Simulation summary

Q: What does LDA give for ScNi in Pm-3m?
A: The near-Fermi-level density of states (DOS, window half-width ≈ 0.2 eV) is 0.620 states/eV per atom and the Fermi-surface average of v_F is 6.287 10⁵ m/s.

Q: What does r²SCAN give for NiAs-type SnCu (external pressure of 6 GPa)?
A: The near-Fermi-level density of states (DOS, window half-width ≈ 0.2 eV) is 0.276 states/eV per atom, the Fermi-surface average of v_F is 12.01 10⁵ m/s, the intraband plasma frequency ω_p (isotropic average) is 8.368 eV, the Drude ħω_p (ab-plane component) is 8.678 eV, the unscreened plasma frequency along c is 7.711 eV and the ⟨ρλ⟩ (orientational average) is 9.221 10⁻¹⁶ Ω m².